First-principles data

monophosphate tungsten bronze W4O14P (010) surface, top layer WO5 (out of W3O9), then W2O10P2 and, on the other side, top layer W2O4 (out of W3O9), then W3O9 and W2O10P2 by r2SCAN → avg. surface energy γ_s 1.87 J/m^2, tensile surface stress averaged over both faces and all in-plane directions -1.4 N/m
pyrite-type MgTe2 (210) surface (space group Pa-3), top layer half a layer of Te, then half a layer of Mg, half a layer of Te and Te, from the bulk band edges by HSE06 → VBM depth below vacuum 5.56 eV
NiAs-type SnCu (0001) surface, top layer Cu, then Sn and, on the other side, top layer Sn, then Cu by r2SCAN → avg. surface energy γ_s 1.17 J/m^2, tensile surface stress averaged over both faces and all in-plane directions 1.0 N/m
Y4Ga2O9 (space group P21/c), Y vacancy, site 4e at 0.41 0.63 0.06 by r²SCAN with HSE06 band edges (remark: further charges may be stable) → photoluminescence linewidth at room temperature for recombination of a conduction-band electron with the defect in charge state -2 0.67 eV
Cu2Cd0.75Mn0.25SnS4 (space group I-42m), random alloy by r2SCAN → ΔE_f -0.55 eV atom⁻¹
La6In2CO (space group Fm-3m), (100) surface, ending in La2In2 over La4CO and, on the other side, ending in La4CO over La2In2 by r2SCAN → avg. surface energy γ_s 0.88 J/m^2, tensile surface stress averaged over both faces and all in-plane directions 1.1 N/m
ThSb (100) surface (space group Fm-3m), top layer ThSb, then ThSb by r²SCAN+rVV10 → surface energy σ 0.83 J/m^2
Cu2In2Te3S (space group C2), neutral Te vacancy, site 2a at 0 0.76 0, Te-rich by r²SCAN+rVV10 → unrelaxed E_form 3.37 eV, change in total magnetization 0.0 μB
polar orthorhombic HfO2, interstitial S diffusion, doubly negative by HSE06 (remark: this method missed its lab check) → migration barrier along [0 0 1] 1.16 eV
ordered Mg0.75Zn0.25O (space group Cmmm), V(Mg) defect, 2a site at x = 0, y = 0, z = 0, growth conditions giving the lowest defect formation energy by r²SCAN with HSE06 band edges → ΔE_f(q = +2) with the Fermi energy at the VBM 3.38 eV, ΔE_f(q = -1) with the Fermi energy at the VBM 4.52 eV, ΔE_f(q = -2) with the Fermi energy at the VBM 6.21 eV
Ga4Sb3As (space group I-42m), Sb vacancy, site 4d at 0 0.5 0.25, in the growth that favours it most by r²SCAN+rVV10 with HSE06 band edges → formation energy with the Fermi level at midgap 2.27 eV
ordered LiTa0.5Nb0.5O3 (space group R3), Nb–Ta antisite pair, charge: 0 by r2SCAN → site-exchange energy for two neighboring atoms -0.03 eV